Computed values

Formula  System  Method  Remark  ¹⁷O quadrupole coupling C_Q (eQV_zz/h) [MHz]  η (EFG)
low-density a-InGaZnO<sub>4</sub> model with ρ = 5.53 g·cm⁻³  O atom (bonded to 1 Ga and 2 Zn at 1.84 to 1.93 Å), defect-free quenched configuration #5  r²SCAN  such values missed their lab check; a learned potential made the glass  5.37  0.55